Simulation summary

SrLa2Au3Te3 (space group P-62m) | DFT-PBE | D_calc: 8.32 g/cm³ | cohesive energy per atom: 3.95 eV atom⁻¹ | density of states at the Fermi level: 0.37 per eV per atom
thortveitite-type Cd2As2O7 (space group C2/m) | DFT-PBE | D_calc: 5.12 g/cm³ | decomposition energy (negative if stable): 5 meV/atom | cohesive energy per atom: 3.89 eV atom⁻¹
V2Rh3PtGe2 (space group P-4m2) | DFT-PBE | D_calc: 10.97 g/cm³ | cohesive energy per atom: 5.57 eV atom⁻¹ | density of states at the Fermi level: 0.66 per eV per atom
Li3NbO4 (space group P2/c, No. 13) | DFT-r2SCAN | D_calc: 3.97 g/cm³ | decomposition energy (negative if stable): 6 meV/atom | cohesive energy per atom: 5.44 eV atom⁻¹
RbNbB2O6 (space group Pmn2_1, No. 31) | DFT-r2SCAN | D_calc: 3.49 g/cm³ | decomposition energy (negative if stable): -13 meV/atom | cohesive energy per atom: 6.36 eV atom⁻¹
Zr2TiI6 (space group P-3m1) | r2SCAN+rVV10 | D_calc: 5.86 g/cm³ | decomposition energy (negative if stable): 29 meV/atom | cohesive energy per atom: 3.82 eV atom⁻¹ | density of states at the Fermi level: 0.09 per eV per atom
Ta4WReTe2 (space group P4mm) | r2SCAN+rVV10 | D_calc: 14.25 g/cm³ | decomposition energy (negative if stable): 136 meV/atom | cohesive energy per atom: 7.06 eV atom⁻¹ | density of states at the Fermi level: 0.66 per eV per atom
MnCrIr2O5F3 (space group Pmn2_1, No. 31) | DFT-r2SCAN | D_calc: 7.83 g/cm³ | decomposition energy (negative if stable): 39 meV/atom | cohesive energy per atom: 5.00 eV atom⁻¹ | density of states at the Fermi level: 0.20 per eV per atom
ErRhSn (space group P-62m, No. 189) | DFT-r2SCAN | D_calc: 10.53 g/cm³ | decomposition energy (negative if stable): -78 meV/atom | density of states at the Fermi level: 0.54 per eV per atom
Ni3TeO6 (space group R3, No. 146) | r2SCAN+U | D_calc: 6.36 g/cm³
Rb3TaSe4 (space group R3c, No. 161) | DFT-PBE | D_calc: 4.15 g/cm³ | decomposition energy (negative if stable): -197 meV/atom | cohesive energy per atom: 3.75 eV atom⁻¹
K2TaSbO6 (space group Fm-3m, No. 225) | DFT-PBE | D_calc: 6.10 g/cm³ | decomposition energy (negative if stable): 44 meV/atom | cohesive energy per atom: 5.21 eV atom⁻¹